First-principles data

Calculations on a neutral Se vacancy in MgCd3SeTe3 (space group Amm2) (32-atom cell, from the pure elements) with BEEF-vdW (remark: doubtful: it includes the strain energy of another functional's geometry) yield a defect formation energy of 2.26 eV. Calculations on a neutral Pt-on-Ga antisite (4-fold site) in La2Pt4Ga3Al (space group P-4m2) (30-atom cell, from the pure elements) with HSE06 (remark: doubtful: it includes the strain energy of another functional's geometry) yield a defect formation energy of 0.52 eV. With r²SCAN+rVV10, we obtain for a neutral nitrogen vacancy defect (site 5 of 7) in monoclinic ScGa3Al3N7 (space group Cm, no. 8) (42-site supercell, all Δμ = 0 relative to the elemental phases) (remark: doubtful: it includes the strain energy of another functional's geometry) a defect formation energy of 4.38 eV. Calculations on a neutral scandium-on-copper antisite (site 2 of 2) in monoclinic ScCu4In3O8 (space group P2/m, no. 10) (32-site supercell, all Δμ = 0 relative to the elemental phases) with PBEsol yield a defect formation energy of -1.76 eV. Calculations on a neutral Ba vacancy in BaTiV2O8 (space group C2/m) (48-atom cell, from the pure elements) with PBEsol (remark: doubtful: the cell isn't fully relaxed) yield a defect formation energy of 10.78 eV. Calculations on a neutral indium-on-gold antisite in orthorhombic Sr2IrAuIn4 (space group Amm2, no. 38) (32-site supercell, all Δμ = 0 relative to the elemental phases) with rev-vdW-DF2 yield a defect formation energy of 0.96 eV. With SevenNet-0 (machine-learned potential), we obtain for a neutral tantalum-on-niobium antisite in trigonal TiTaNb (space group P3m1, no. 156) (27-site supercell, all Δμ = 0 relative to the elemental phases) a defect formation energy of -0.01 eV. Calculations on a neutral silicon-on-aluminum antisite in trigonal La3PdAl3Si2 (space group P31m, no. 157) (27-site supercell, all Δμ = 0 relative to the elemental phases) with r2SCAN yield a defect formation energy of 0.19 eV. Calculations on a neutral zirconium-on-copper antisite in tetragonal Zr2CuAs4 (space group P-4m2, no. 115) (28-site supercell, all Δμ = 0 relative to the elemental phases) with HSE06 (remark: doubtful: it includes the strain energy of another functional's geometry) yield a defect formation energy of 0.47 eV. With r2SCAN, we obtain for a neutral Ga vacancy (site 2 of 3) in InGa5P6 (space group Pmm2) (24-atom cell, from the pure elements) (remark: doubtful: it includes the strain energy of another functional's geometry) a defect formation energy of 4.66 eV. With HSE06, we obtain for a neutral yttrium vacancy defect in tetragonal Y2PdGa7 (space group P-4m2, no. 115) (30-site supercell, all Δμ = 0 relative to the elemental phases) (remark: doubtful: it includes the strain energy of another functional's geometry) a defect formation energy of 3.00 eV. With PBEsol, we obtain for a neutral zinc vacancy defect (site 3 of 3) in monoclinic CdZn6S7 (space group C2, no. 5) (28-site supercell, all Δμ = 0 relative to the elemental phases) (remark: doubtful) a defect formation energy of 4.12 eV.